DFT-HSE06 predicts that Cr on the Fe site in perovskite strontium ferrate(IV) (1 out of 7) has a density of electronic states g(E) within roughly 0.4 eV on either side of the Fermi level of 0.069 states/eV per atom, a spin polarization near E_F of 99.32 %, a cell spin magnetic moment of 26 μB and a largest atomic spin magnetic moment of 3.685 μB. BEEF-vdW gives tetragonal YCoSb₂ (space group P4/nmm, tetragonal) a density of electronic states g(E) within roughly 0.4 eV on either side of the Fermi level of 0.565 states/eV per atom, a spin polarization near E_F of -1.47 % and a largest atomic spin magnetic moment of 0.799 μB. DFT-PBEsol gives rhombohedral bismuth (remark: doubtful) a density of electronic states g(E) within roughly 0.4 eV on either side of the Fermi level of 0.251 states/eV per atom. DFT-r2SCAN predicts that Ge substituting for Al in Zn3Al (space group I4/mmm) (1 in 8) has a density of electronic states g(E) within roughly 0.4 eV on either side of the Fermi level of 0.302 states/eV per atom. DFT-PBEsol gives a neutral vacancy on the Ni sublattice in tetragonal Zr₄CoNi (space group I422, tetragonal) (24-atom supercell) a density of electronic states g(E) within roughly 0.4 eV on either side of the Fermi level of 1.237 states/eV per atom. DFT-HSE06 predicts that Ge on the Al site in hexagonal TiPtAl (space group P6₃/mmc, hexagonal) (1 out of 12) has a density of electronic states g(E) within roughly 0.4 eV on either side of the Fermi level of 0.489 states/eV per atom. DFT-r2SCAN gives Sc on the Ir site in cubic IrSn₂ (space group Fm-3m, cubic) (1 out of 8) a density of electronic states g(E) within roughly 0.4 eV on either side of the Fermi level of 0.433 states/eV per atom. optB86b-vdW predicts that Nb4Mo5 (space group I4/mmm) has a density of electronic states g(E) within roughly 0.4 eV on either side of the Fermi level of 0.611 states/eV per atom. r2SCAN+SOC predicts that a neutral Sn antisite on the Ge site in hexagonal GeSi₂C₂Sn (space group P6₃mc, hexagonal) (36-atom supercell) has a density of electronic states g(E) within roughly 0.4 eV on either side of the Fermi level of 0.142 states/eV per atom. DFT-r2SCAN gives a neutral Ru vacancy (next to 7 Al, 6 Ru and 1 Ta) in TaRu6Al5 (space group Cmmm) (36-atom cell) a density of electronic states g(E) within roughly 0.4 eV on either side of the Fermi level of 0.593 states/eV per atom. rVV10 predicts that Bi on the Te site (site 3 of 4) in orthorhombic TiMo₃Te₈ (space group Pmm2, orthorhombic) (1 out of 16) has a density of electronic states g(E) within roughly 0.4 eV on either side of the Fermi level of 0.490 states/eV per atom. DFT-HSE06 gives P on the N site (next to 3 Hf and 3 Mo) in trigonal HfZr₂MoN₄ (space group P3m1, trigonal) (1 out of 16) a density of electronic states g(E) within roughly 0.4 eV on either side of the Fermi level of 0.265 states/eV per atom.